DFT results

When N-decorated O vacancy near the interface of amorphous HfO$_{2}$ on amorphous In$_{2}$O$_{3}$ (1.3 Å into the a-In$_{2}$O$_{3}$ from interface 1) is calculated with r²SCAN (remark: one site in one model; one charge is only metastable; the glass itself may hold the carrier; includes a wider rearrangement of the stack; an unsure charge correction; the same calculation in HSE06 missed its lab check), the transition level above valence band of amorphous In2O3 (+4/+3) is 1.23 eV and the transition level above valence band of amorphous In2O3 (+3/-1) is 1.65 eV.